Within r²SCAN, tetragonal MgHgZn2Te4 (space group I-42m) is found to have a relative permittivity ε_r (electronic contribution, averaged over directions) of 7.819 and a polarization-averaged long-wavelength refractive index of 2.796. Within GGA-PBEsol, BaSrSn2N4 (space group I-4) (remark: doubtful) is found to have a relative permittivity ε_r (electronic contribution, averaged over directions) of 6.801 and a polarization-averaged long-wavelength refractive index of 2.608. trigonal BaSr2TiSn2O9 (space group P3m1) was studied in GGA-PBEsol, where its relative permittivity ε_r (electronic contribution, averaged over directions) equals 4.872, its polarization-averaged long-wavelength refractive index equals 2.207 and its birefringence Δn (n_e − n_o) equals -0.015. monoclinic Ag2AcScSe4 (space group P2/m) was studied in GGA-PBEsol (remark: doubtful), where its relative permittivity ε_r (electronic contribution, averaged over directions) equals 10.94 and its polarization-averaged long-wavelength refractive index equals 3.308. Within r2SCAN+D3(BJ)-ATM, triclinic Sr2Se3S3 (space group P1) (remark: doubtful) is found to have a relative permittivity ε_r (electronic contribution, averaged over directions) of 5.905 and a polarization-averaged long-wavelength refractive index of 2.430. AlIn3P4 (space group P-43m) (-2% uniaxial strain along [111]) was studied in GGA-PBEsol (remark: doubtful), where its relative permittivity ε_r (electronic contribution, averaged over directions) equals 10.24 and its polarization-averaged long-wavelength refractive index equals 3.200. Within r²SCAN, monoclinic Ca6Se3TeS2 (space group C2/m) is found to have a relative permittivity ε_r (electronic contribution, averaged over directions) of 5.084 and a polarization-averaged long-wavelength refractive index of 2.255. Pb2CdSeS2 (space group C2/c) was studied in GGA-PBEsol (remark: doubtful: it relaxed to a cell whose proportions differ from the given one's by over 8%), where its relative permittivity ε_r (electronic contribution, averaged over directions) equals 15.77 and its polarization-averaged long-wavelength refractive index equals 3.971.